Compound; Symmetry; Case; Theory; Remark; Result
GaAgO2; Pna21; (010) face, 7.1 Å film; PET-MAD-S 1.6 (machine-learned potential); -; surface energy 1.16 J/m²
ordered SnGe1.5Si0.5N4; Imm2; neutral Sn vacancy, 28-atom cell; WC; -; calculated gap between filled and empty levels 0.000 eV
PdCuLaSb2; P4/nmm; neutral B at an interstitial site, 40-atom cell; r²SCAN; -; density of states within about 0.4 eV of the Fermi level 0.332 states/eV per atom
ordered YCuGe0.5Sn0.5; P3m1; -; PBEsol; -; formation energy -0.68 eV per atom
AuNiPd2; P4/mmm; -; r²SCAN; -; volume 14.6 Å³ per atom
ZrPd2Zn2; -; (100) film, about 11 Å thick (on the ordered crystal's own axes), with Au for the outermost Pd; rev-vdW-DF2; -; work function 4.80 eV
HgZnTe2; Pna21; (100) surface, 11.5 Å film; rMS-RPBEl; -; ionization potential 4.97 eV
MnMg2Se3; Imm2; (100) face, 6.3 Å film; PBEsol; not the ground state; surface energy 0.52 J/m²
Ag2AuBa4; C2/m; (110) face, 13.8 Å film; r²SCAN; -; density of states within about 0.2 eV of the Fermi level 0.773 states/eV per atom
ordered Sn0.5Si1.5GeC; P3m1; Bi substituting for Si (next to 3 C and 1 Ge), 1 in 12; AM05; doubtful: it includes the strain energy of another functional's geometry; substitution energy 0.52 eV
Al6FeSi2; P-62m; (10-10) face, 11.5 Å film; MACE-MPA-0 (machine-learned potential); -; surface energy 0.90 J/m²
PbSrBa2Se4; P2/m; neutral Pb antisite on the Se site (next to 3 Ba, 2 Pb and 1 Sr), 32-atom cell; PBEsol; -; "net spin moment of the cell 2 μB; largest spin moment on one atom 0.641 μB"